{"formula": "WN", "sg": "C2/m", "xc": "r²SCAN+rVV10", "remark": "doubtful: it includes the strain energy of another functional's geometry", "ΔE relative to the NiAs-type structure [meV per atom]": 54.57}
{"formula": "zinc-blende GaAs", "sg": "F-43m", "xc": "PBEsol+D3(BJ)", "ΔE relative to the NiAs-type structure [meV per atom]": -235.5}
{"formula": "NaCl-type MoN", "xc": "PET-OMAD-S (machine-learned potential)", "ΔE relative to the NiAs-type structure [meV per atom]": 394.3}
{"formula": "B1 ZrN", "xc": "GGA-PBE", "remark": "doubtful: it includes the strain energy of another functional's geometry", "ΔE relative to the NiAs-type structure [meV per atom]": -347.6}